Computed values

C12H8N2Te4 in P-1, at 1 GPa | LDA | DOS near E$_F$ (about ±0.4 eV) 0.094 states/eV per atom
trigonal Re$_2$Nb$_2$STe$_7$ in P3m1 | PBEsol | DOS near E$_F$ (about ±0.4 eV) 0.775 states/eV per atom | largest atomic spin magnetic moment 0.306 μB
monoclinic W$_3$Sr$_2$O$_8$ in C2/m, in the unit cell of Sr$_2$V$_3$O$_8$ | r²SCAN (remark: doubtful: a missing or small moment may come from starting with too little spin, or none) | DOS near E$_F$ (about ±0.4 eV) 0.412 states/eV per atom
Mn4Pt2Pd2CoNi3 in I4mm | r²SCAN | DOS near E$_F$ (about ±0.4 eV) 0.620 states/eV per atom | spin polarization near the Fermi level -26.34 % | largest atomic spin magnetic moment 3.879 μB
orthorhombic RuZrSi in Pnma, in the unit cell of TiRuSi | r²SCAN | DOS near E$_F$ (about ±0.4 eV) 0.419 states/eV per atom
monoclinic Ni$_6$PtCoSi$_8$ in Pm, (001) biaxial strain, ε = -1% | r2SCAN+rVV10 | DOS near E$_F$ (about ±0.4 eV) 0.262 states/eV per atom
cubic copper gallium sulfide in F$\bar{4}$3m | r²SCAN | DOS near E$_F$ (about ±0.4 eV) 0.224 states/eV per atom | ΔE vs. P$\bar{4}$m2 order 101.3 meV per atom
Ag3Te6BrCl2 in P1, at 3 GPa | HSE06 (remark: doubtful: the average over energy may be far from the value at the Fermi level itself, and can even change the other way) | DOS near E$_F$ (about ±0.4 eV) 0.167 states/eV per atom
tetragonal Rh$_{12}$Mn$_2$WCr in I4/mmm | r²SCAN | DOS near E$_F$ (about ±0.4 eV) 0.965 states/eV per atom | spin polarization near the Fermi level 24.91 % | largest atomic spin magnetic moment 3.820 μB
rhombohedral Ni$_2$Ru$_6$Sc$_3$Y in R3m | BLYP | DOS near E$_F$ (about ±0.4 eV) 0.880 states/eV per atom
WMo2O8 in C2/m | v2-sregTM | DOS near E$_F$ (about ±0.4 eV) 0.274 states/eV per atom
monoclinic Pt$_5$Mn$_3$ in P2/m | HSE06 | DOS near E$_F$ (about ±0.4 eV) 0.360 states/eV per atom | largest atomic spin magnetic moment 4.304 μB
triclinic BiSn$_4$Cu$_2$Ni$_6$Sb in P1, in the unit cell of Ni$_6$Au$_2$Sn$_4$BiSb | PBEsol | DOS near E$_F$ (about ±0.4 eV) 0.505 states/eV per atom
cubic iridium oxide in Pa$\bar{3}$, (001) biaxial strain, ε = +3% | r2SCAN+rVV10 | DOS near E$_F$ (about ±0.4 eV) 0.639 states/eV per atom
NiPd7B4 in Cm, -1.6% uniaxial strain along [001] | r²SCAN | DOS near E$_F$ (about ±0.4 eV) 0.275 states/eV per atom | energy difference ΔE with respect to the unstrained lattice 2.069 meV per atom | axial stress under uniaxial loading (tensile positive) -3.450 GPa
monoclinic Cu$_4$SiGeTe$_6$ in Cm | HSE12s | DOS near E$_F$ (about ±0.4 eV) 0.081 states/eV per atom
W5Te8 in C2/m, +1.5% uniaxial strain along [001] | optB88-vdW | DOS near E$_F$ (about ±0.4 eV) 0.601 states/eV per atom
orthorhombic ReVNb$_2$S$_8$ in Imm2 | TASK | DOS near E$_F$ (about ±0.4 eV) 0.382 states/eV per atom
Hf2MnPt9 in P4/mmm, spins alternating (110) planes | mBEEF | DOS near E$_F$ (about ±0.4 eV) 0.506 states/eV per atom | largest atomic spin magnetic moment 4.241 μB
orthorhombic Ni$_9$PtFe$_2$ in Cmmm, uniaxial [001] strain of -1.5% | PBEsol | DOS near E$_F$ (about ±0.4 eV) 1.094 states/eV per atom | spin polarization near the Fermi level -49.43 % | largest atomic spin magnetic moment 2.811 μB | energy difference ΔE with respect to the unstrained lattice 1.198 meV per atom | axial stress under uniaxial loading (tensile positive) -2.360 GPa
trigonal Al$_2$TaZr$_3$C$_2$ in P$\bar{3}$m1 | PBEsol | DOS near E$_F$ (about ±0.4 eV) 0.417 states/eV per atom
orthorhombic Sc$_4$SiSe$_2$S in Pmmm | HSE06 | DOS near E$_F$ (about ±0.4 eV) 0.321 states/eV per atom
hexagonal SnGa$_5$Ba$_5$ in P$\bar{6}$m2, (0001) biaxial strain, ε = +2.4% | PBEsol | DOS near E$_F$ (about ±0.4 eV) 0.435 states/eV per atom | energy difference ΔE with respect to the unstrained lattice 7.191 meV per atom | average in-plane stress (σ$_{xx}$ + σ$_{yy}$)/2 (tensile > 0) 1.363 GPa
tetragonal LiAuMn in I4mm, ++− spin pattern | N12 | DOS near E$_F$ (about ±0.4 eV) 0.647 states/eV per atom | spin polarization near the Fermi level -12.56 % | largest atomic spin magnetic moment 3.729 μB | relative total energy (ferromagnetic start = 0) 72.85 meV per Mn atom
NbCo3NiAg in Cm, Cm order with 33% unlike pairs | r²SCAN | DOS near E$_F$ (about ±0.4 eV) 0.896 states/eV per atom | spin polarization near the Fermi level -42.45 % | largest atomic spin magnetic moment 1.797 μB
IrGa in Pnma | r2SCAN+SOC | DOS near E$_F$ (about ±0.4 eV) 0.590 states/eV per atom
monoclinic V$_4$TaZr in Cm | PBEsol | DOS near E$_F$ (about ±0.4 eV) 1.472 states/eV per atom | ΔE vs. Pmma order 2.786 meV per atom
monoclinic Al$_7$Ni$_2$Nb$_2$Ta in Cm, uniaxial [010] strain of -3% | PBEsol | DOS near E$_F$ (about ±0.4 eV) 0.596 states/eV per atom | energy difference ΔE with respect to the unstrained lattice 12.06 meV per atom | axial stress under uniaxial loading (tensile positive) -9.083 GPa
rhombohedral GaRu$_2$Mn in R$\bar{3}$m, ε$_{biax}$ = +1.5% in the (10$\bar{1}$0) plane, all other strains zero | HSE06 | DOS near E$_F$ (about ±0.4 eV) 0.533 states/eV per atom | largest atomic spin magnetic moment 3.792 μB | energy difference ΔE with respect to the unstrained lattice 9.080 meV per atom | average in-plane stress (σ$_{xx}$ + σ$_{yy}$)/2 (tensile > 0) 6.879 GPa
Ag2Cr2TiSe6 in P-31m | LDA | DOS near E$_F$ (about ±0.4 eV) 0.313 states/eV per atom | spin polarization near the Fermi level 19.65 % | largest atomic spin magnetic moment 2.642 μB
monoclinic GaInAg$_2$Au$_8$ in C2/m, C2/m site ordering | HSE06 | DOS near E$_F$ (about ±0.4 eV) 0.247 states/eV per atom
hexagonal SnSc$_3$N$_2$ in P6$_3$/mmc | HISS | DOS near E$_F$ (about ±0.4 eV) 0.184 states/eV per atom | Voigt–Reuss–Hill shear modulus 110.8 GPa | E$_{Hill}$ 266.5 GPa | single-crystal elastic constant C11 307.3 GPa | single-crystal elastic constant C12 82.26 GPa | single-crystal elastic constant C13 65.82 GPa